With DFT-HSE06, we obtain for a substitutional fluorine impurity (F_O) in amorphous InGaZnO4 prepared by melt quenching at 270 K/ps (mean over 3 sites with 1 In + 1 Ga + 1 Zn around the defect's anion, Fermi level at the conduction band minimum, against ½F2 and ½O2) (remark: a learned potential made the glass; not checked against measurements) a formation energy (charge +1) of -0.57 eV.
With DFT-r2SCAN, we obtain for an O atom (bonded to 3 In and 1 Zn; 2.42 Å from the defect) at an O vacancy (charge 0; the missing O was bonded to 2 In and 2 Zn; nearest metals In at 1.5 Å, Zn at 1.9 Å, In at 2.6 Å, Zn at 3.0 Å and Zn at 3.0 Å) in amorphous In-Zn mixed oxide with a molar In-to-Zn ratio of 1:2 (remark: such values missed their lab check; a learned potential made the glass; the sign means little, as η is near 1) a quadrupole coupling C_Q of ¹⁷O of 2.52 MHz and a field-gradient asymmetry η of 0.95.